tetragonal Pd₅AgS (P4/mmm) by r²SCAN → ΔHf -0.1 eV atom⁻¹
orthorhombic Ce₃PdS₆ (Cmc2₁) by r²SCAN → ΔHf -1.8 eV atom⁻¹